Formula	System	Theory	Remark	Energy of the final state relative to the neutral dangling bond alone, H2 in the gas and a hole at the valence edge of Ge [eV]
three-coordinated Ge defect (2 × Ge, 1 × O neighbors) near the interface of Ge(001) with Al2O3	0.3 Å into the Ge from interface 2, the lower (001) face of Ge against Al2O3, total charge +1, reaction: Ge-H + H on an anion → bare Ge + H2	HSE06	one path at one site in one model; the atom ends bonded to another, not bare; not checked against measurements	0.14